Computed values

Na₃PuSb₂Te₆ in #12 / r2SCAN+rVV10 / avg. Bader vol. (Na) 10.2 Å³ / avg. Bader vol. (Pu) 23.5 Å³ / avg. Bader vol. (Sb) 24.9 Å³ / avg. Bader vol. (Te) 45.9 Å³
C8H6O4S2W in P-1 / r2SCAN+rVV10 / avg. Bader vol. (W) 14.3 Å³ / avg. Bader vol. (H) 6.4 Å³ / avg. Bader vol. (C) 10.3 Å³ / avg. Bader vol. (O) 19.7 Å³ / avg. Bader vol. (S) 26.3 Å³
TlAlP2O7 in P21/c / r2SCAN / avg. Bader vol. (Tl) 28.6 Å³ / avg. Bader vol. (Al) 3.2 Å³ / avg. Bader vol. (P) 2.7 Å³ / avg. Bader vol. (O) 14.7 Å³
Ba₂Pt₃RhSn₄ in #115 / r2SCAN / avg. Bader vol. (Ba) 25.3 Å³ / avg. Bader vol. (Rh) 22.7 Å³ / avg. Bader vol. (Pt) 27.1 Å³ / avg. Bader vol. (Sn) 21.4 Å³
LuPt2Si2 in P4/nmm / r2SCAN / avg. Bader vol. (Lu) 14.3 Å³ / avg. Bader vol. (Pt) 23.6 Å³ / avg. Bader vol. (Si) 11.1 Å³
MgAuGa2 in Cmcm / r2SCAN / avg. Bader vol. (Mg) 6.7 Å³ / avg. Bader vol. (Au) 28.0 Å³ / avg. Bader vol. (Ga) 18.5 Å³
olivine GeMn₂S₄ / r2SCAN / avg. Bader vol. (Mn) 11.7 Å³ / avg. Bader vol. (Ge) 12.9 Å³ / avg. Bader vol. (S) 26.3 Å³
C₁₂H₈N₂O₉P₂VZn₂ in #2 / r2SCAN+rVV10 / avg. Bader vol. (N) 13.3 Å³ / avg. Bader vol. (H) 6.1 Å³ / avg. Bader vol. (Zn) 10.5 Å³ / avg. Bader vol. (V) 8.3 Å³ / avg. Bader vol. (C) 10.0 Å³ / avg. Bader vol. (P) 2.8 Å³
B₄TiW in #71 / r2SCAN / avg. Bader vol. (Ti) 8.1 Å³ / avg. Bader vol. (W) 12.2 Å³ / avg. Bader vol. (B) 7.8 Å³
RbGd2CuS4 in Cmcm / r2SCAN / avg. Bader vol. (Rb) 25.6 Å³ / avg. Bader vol. (Gd) 16.8 Å³ / avg. Bader vol. (Cu) 13.6 Å³ / avg. Bader vol. (S) 29.7 Å³
NiTa₂Zn₃ in #194 / r2SCAN / avg. Bader vol. (Ta) 16.4 Å³ / avg. Bader vol. (Ni) 13.4 Å³ / avg. Bader vol. (Zn) 12.7 Å³
Ir₃K₄RhS₈ in #166 / r2SCAN / avg. Bader vol. (K) 19.5 Å³ / avg. Bader vol. (Rh) 15.2 Å³ / avg. Bader vol. (Ir) 17.0 Å³ / avg. Bader vol. (S) 21.9 Å³
Au₅Cu₆Ge in #71 / r2SCAN / avg. Bader vol. (Cu) 11.0 Å³ / avg. Bader vol. (Au) 18.3 Å³ / avg. Bader vol. (Ge) 14.9 Å³
BaCdO₅Pu in #15 / r2SCAN+U / avg. Bader vol. (Ba) 26.1 Å³ / avg. Bader vol. (Cd) 18.8 Å³ / avg. Bader vol. (Pu) 13.9 Å³ / avg. Bader vol. (O) 16.3 Å³
AlCaIr₂Ta in #119 / r2SCAN / avg. Bader vol. (Ca) 13.3 Å³ / avg. Bader vol. (Ta) 15.6 Å³ / avg. Bader vol. (Ir) 30.4 Å³ / avg. Bader vol. (Al) 6.5 Å³
Sn₃Ti₂Zr₃ in #193 / r2SCAN / avg. Bader vol. (Zr) 18.8 Å³ / avg. Bader vol. (Ti) 12.7 Å³ / avg. Bader vol. (Sn) 28.6 Å³
Al₃PdY₄ in #123 / r2SCAN / avg. Bader vol. (Y) 17.1 Å³ / avg. Bader vol. (Pd) 28.4 Å³ / avg. Bader vol. (Al) 28.9 Å³
C₂₀H₁₀Br₂N₂ in #15 / r2SCAN+rVV10 / avg. Bader vol. (C) 9.9 Å³ / avg. Bader vol. (H) 6.4 Å³ / avg. Bader vol. (N) 15.2 Å³ / avg. Bader vol. (Br) 36.1 Å³
Cr₂O₈RbSn in #12 / r2SCAN+U / avg. Bader vol. (Rb) 26.7 Å³ / avg. Bader vol. (Cr) 7.6 Å³ / avg. Bader vol. (Sn) 9.9 Å³ / avg. Bader vol. (O) 17.1 Å³
Br₈Sr₂TlY in #10 / r2SCAN+rVV10 / avg. Bader vol. (Tl) 32.1 Å³ / avg. Bader vol. (Sr) 20.1 Å³ / avg. Bader vol. (Y) 14.9 Å³ / avg. Bader vol. (Br) 42.6 Å³
AuLa₆N in #148 / r2SCAN / avg. Bader vol. (La) 34.9 Å³ / avg. Bader vol. (Au) 37.6 Å³ / avg. Bader vol. (N) 15.4 Å³
CaIn₆Sc₅ in #71 / r2SCAN / avg. Bader vol. (Ca) 14.0 Å³ / avg. Bader vol. (Sc) 13.7 Å³ / avg. Bader vol. (In) 32.5 Å³
S₂W in #187 / r2SCAN+rVV10 / avg. Bader vol. (W) 12.7 Å³ / avg. Bader vol. (S) 23.4 Å³
AuCSc₃ in #221 / r2SCAN / avg. Bader vol. (Sc) 11.3 Å³ / avg. Bader vol. (Au) 38.4 Å³ / avg. Bader vol. (C) 17.0 Å³
AsCd₂Sb₃Sn₂ in #5 / r2SCAN+rVV10 / avg. Bader vol. (Cd) 25.7 Å³ / avg. Bader vol. (Sn) 29.3 Å³ / avg. Bader vol. (Sb) 39.6 Å³ / avg. Bader vol. (As) 32.6 Å³
AsRhSe in #198 / r2SCAN / avg. Bader vol. (Rh) 16.1 Å³ / avg. Bader vol. (As) 17.4 Å³ / avg. Bader vol. (Se) 19.7 Å³
GdMnRbTe₃ in #63 / r2SCAN+rVV10 / avg. Bader vol. (Rb) 29.3 Å³ / avg. Bader vol. (Gd) 18.6 Å³ / avg. Bader vol. (Mn) 16.1 Å³ / avg. Bader vol. (Te) 48.0 Å³
Zr5BBi3 in P63/mcm / r2SCAN / avg. Bader vol. (Zr) 16.5 Å³ / avg. Bader vol. (B) 16.0 Å³ / avg. Bader vol. (Bi) 31.0 Å³
Ir₃Mn₂Ti in #65 / r2SCAN / avg. Bader vol. (Ti) 8.4 Å³ / avg. Bader vol. (Mn) 9.7 Å³ / avg. Bader vol. (Ir) 19.5 Å³
F₅H₈N₂NbO in #15 / r2SCAN+rVV10 / avg. Bader vol. (N) 14.6 Å³ / avg. Bader vol. (H) 2.4 Å³ / avg. Bader vol. (Nb) 8.9 Å³ / avg. Bader vol. (O) 15.4 Å³ / avg. Bader vol. (F) 15.2 Å³
B₂CoTi₂ in #65 / r2SCAN / avg. Bader vol. (Ti) 8.9 Å³ / avg. Bader vol. (Co) 15.2 Å³ / avg. Bader vol. (B) 9.6 Å³
Bi₃La₂Sn₃ in #47 / r2SCAN+rVV10 / avg. Bader vol. (La) 23.4 Å³ / avg. Bader vol. (Sn) 29.7 Å³ / avg. Bader vol. (Bi) 32.4 Å³